First-principles data

crystal  functional  remark  exchange rate per path for step descent at 25 °C [s⁻¹]
a single Rh adatom at an A step (with a square microfacet) of Cu(111)  transition-state theory on r2SCAN+rVV10  this method missed its lab check on barriers; the adatom is metastable, as it's lower once it enters or rearranges the surface; the prefactor is assumed, and may be tenfold off  6.9e+10